Q: What does r2SCAN+rVV10 shifted to the HSE06 gap give for Cd2Cu2Sr3Sb4 (space group P-3m1)?
A: The calculated onset–gap separation (E_onset − E_gap) is 0.80 eV, the E_onset (direct absorption, α = 10/μm) is 2.15 eV, the direct optical absorption coefficient α at λ = 589 nm is 6.8 per μm and the ideal PCE at 0.5 μm absorber thickness (direct transitions only) is 12.0 %.

Q: What does r2SCAN+rVV10 shifted to the HSE06 gap give for AcSr2NaTe4 (space group P2/m)?
A: The calculated onset–gap separation (E_onset − E_gap) is 0.93 eV, the E_onset (direct absorption, α = 10/μm) is 3.02 eV, the direct optical absorption coefficient α at λ = 589 nm is 0.0091 per μm and the ideal PCE at 0.5 μm absorber thickness (direct transitions only) is 5.6 %.

Q: What does r2SCAN+rVV10 shifted to the HSE06 gap give for NbSe2I2 (space group C2/m)?
A: The calculated onset–gap separation (E_onset − E_gap) is 0.14 eV, the E_onset (direct absorption, α = 10/μm) is 2.79 eV, the direct optical absorption coefficient α at λ = 589 nm is 1.9 per μm and the ideal PCE at 0.5 μm absorber thickness (direct transitions only) is 21.0 %.

Task: estimate the r2SCAN shifted to the HSE06 gap result for ZnCdO2 (space group Pc).
Answer: calculated onset–gap separation (E_onset − E_gap) 0.13 eV, E_onset (direct absorption, α = 10/μm) 2.73 eV, direct optical absorption coefficient α at λ = 589 nm 6.6 per μm and ideal PCE at 0.5 μm absorber thickness (direct transitions only) 29.3 %

Q: What does r2SCAN+rVV10 shifted to the HSE06 gap give for Sn3BaTe4 (space group Cmmm)?
A: The calculated onset–gap separation (E_onset − E_gap) is 0.21 eV, the E_onset (direct absorption, α = 10/μm) is 1.29 eV, the direct optical absorption coefficient α at λ = 589 nm is 67 per μm and the ideal PCE at 0.5 μm absorber thickness (direct transitions only) is 17.5 %.

Q: What does r2SCAN+rVV10 shifted to the HSE06 gap give for arsenic pentaselenide (As2Se5) (space group Fdd2)?
A: The calculated onset–gap separation (E_onset − E_gap) is 0.13 eV, the E_onset (direct absorption, α = 10/μm) is 2.63 eV, the direct optical absorption coefficient α at λ = 589 nm is 0.00 per μm and the ideal PCE at 0.5 μm absorber thickness (direct transitions only) is 11.7 %.

Task: estimate the r2SCAN shifted to the HSE06 gap + SOC result for PtBaF (space group R-3m).
Answer: calculated onset–gap separation (E_onset − E_gap) 0.65 eV, E_onset (direct absorption, α = 10/μm) 1.57 eV and ideal PCE at 0.5 μm absorber thickness (direct transitions only) 14.0 %

Task: estimate the r2SCAN shifted to the HSE06 gap result for ZnMgLa2Se5 (space group Cmc21).
Answer: calculated onset–gap separation (E_onset − E_gap) 0.41 eV, E_onset (direct absorption, α = 10/μm) 3.09 eV, direct optical absorption coefficient α at λ = 589 nm 0.85 per μm and ideal PCE at 0.5 μm absorber thickness (direct transitions only) 16.2 %

Q: What does r2SCAN+rVV10 shifted to the HSE06 gap give for CuI2Cl (space group P21/m)?
A: The calculated onset–gap separation (E_onset − E_gap) is 0.27 eV, the E_onset (direct absorption, α = 10/μm) is 1.98 eV, the direct optical absorption coefficient α at λ = 589 nm is 20 per μm and the ideal PCE at 0.5 μm absorber thickness (direct transitions only) is 21.5 %.

Q: What does r2SCAN shifted to the HSE06 gap give for Gd4N2Se3 (space group C2/m)?
A: The calculated onset–gap separation (E_onset − E_gap) is 0.67 eV, the E_onset (direct absorption, α = 10/μm) is 3.42 eV, the direct optical absorption coefficient α at λ = 589 nm is 0.00 per μm and the ideal PCE at 0.5 μm absorber thickness (direct transitions only) is 8.0 %.

Task: estimate the r2SCAN+rVV10 shifted to the HSE06 gap result for CoEr6Br10 (space group P-1) (remark: 4f levels left out).
Answer: calculated onset–gap separation (E_onset − E_gap) 0.07 eV, E_onset (direct absorption, α = 10/μm) 1.80 eV, direct optical absorption coefficient α at λ = 589 nm 17 per μm and ideal PCE at 0.5 μm absorber thickness (direct transitions only) 16.8 %

Task: estimate the r2SCAN+U shifted to the HSE06 gap result for Ni2La3BaO8 (space group Amm2).
Answer: calculated onset–gap separation (E_onset − E_gap) 0.03 eV, E_onset (direct absorption, α = 10/μm) 1.47 eV, direct optical absorption coefficient α at λ = 589 nm 28 per μm and ideal PCE at 0.5 μm absorber thickness (direct transitions only) 31.6 %